Computed values

Calculations on K3(SeO4)F (space group I4/mcm) with DFT-r2SCAN yield a number of 3p electrons per potassium atom in filled states of 6.0, a barycentre of the filled part of the K 3p band referenced to the valence band edge E$_v$ of -10.73 eV, a number of 4p electrons per selenium atom in filled states of 1.4, a barycentre of the filled part of the Se 4p band referenced to the valence band edge E$_v$ of -4.87 eV, a number of 2p electrons per oxygen atom in filled states of 5.0 and a barycentre of the filled part of the O 2p band referenced to the valence band edge E$_v$ of -1.80 eV.